A (110)-oriented surface of MoAl12 (Im-3) was studied in r²SCAN, where its specific surface energy equals 1.18 J m⁻².
Within r2SCAN+rVV10, a (010)-oriented surface of BiSbCl8 (P-1) (remark: may be polar) is found to have a specific surface energy of 0.17 J m⁻².
A (10-12)-oriented surface of HfNbMn4 (P63mc) was studied in r²SCAN, where its specific surface energy equals 2.39 J m⁻².
A (111)-oriented surface of RuB4 (P42/nmc) was studied in r²SCAN, where its specific surface energy equals 2.28 J m⁻².
A (001)-oriented surface of SrCaScO3Cl (P4/nmm) was studied in r2SCAN+rVV10, where its specific surface energy equals 0.30 J m⁻².
A (111)-oriented surface of Ca3Fe4Sn13 (Pm-3n) was studied in r²SCAN, where its specific surface energy equals 0.74 J m⁻².
A (011)-oriented surface of W3Se6S4 (C2) was studied in r2SCAN+rVV10 (remark: may be polar), where its specific surface energy equals 0.60 J m⁻².
A (10-14)-oriented surface of RbLi(NO3)2 (R-3) was studied in r²SCAN, where its specific surface energy equals 0.12 J m⁻².
A (110)-oriented surface of CaAl2O4-II was studied in r²SCAN, where its specific surface energy equals 1.50 J m⁻².
A (101)-oriented surface of SmMo2Fe10 (Immm) was studied in r²SCAN, where its specific surface energy equals 2.26 J m⁻².
Within r²SCAN, a (210)-oriented surface of MgRu2O6 (P42/mnm) is found to have a specific surface energy of 1.31 J m⁻².
Within r2SCAN+rVV10, a (11-20)-oriented surface of Rb3CaY3Te7 (R3m) is found to have a specific surface energy of 0.60 J m⁻².
Within r²SCAN, the (001) surface of HfTi10MnB24 (Cmmm) is found to have a specific surface energy of 3.56 J m⁻².
Within PBEsol, the (201) surface of TiIn (P4/mmm) is found to have a specific surface energy of 1.56 J m⁻².
Within r2SCAN+rVV10, the (130) surface of CsCuTe3 (C2/c) is found to have a specific surface energy of 0.28 J m⁻².
A (0001)-oriented surface of K2Na7Sb3 (P63/mmc) was studied in r²SCAN, where its specific surface energy equals 0.14 J m⁻².
A (100)-oriented surface of Na4CdO3 (P-1) was studied in r2SCAN+rVV10, where its specific surface energy equals 0.65 J m⁻².
Within r2SCAN+rVV10, a (01-11)-oriented surface of ScZr2NbFe8 (P3m1) is found to have a specific surface energy of 2.72 J m⁻².
A (110)-oriented surface of Ag2InGaSe4 (I-4) was studied in r2SCAN+rVV10 (remark: perhaps lowered by a distortion), where its specific surface energy equals 0.70 J m⁻².
A (10-14)-oriented surface of MgBe4CN2 (R-3m) was studied in r²SCAN, where its specific surface energy equals 1.30 J m⁻².
Within r²SCAN, a (100)-oriented surface of K2Cu2TiTe4 (P42/mcm) is found to have a specific surface energy of 0.35 J m⁻².
Within r²SCAN, a (10-13)-oriented surface of Mn3SiB (P-6m2) is found to have a specific surface energy of 1.93 J m⁻².
A (310)-oriented surface of LaCo4B4 (P42/n) (ISPIN = 1) was studied in r²SCAN, where its specific surface energy equals 1.82 J m⁻².
A (111)-oriented surface of Rb3AgO (Pm-3m) was studied in r²SCAN (remark: perhaps lowered by a distortion), where its specific surface energy equals 0.20 J m⁻².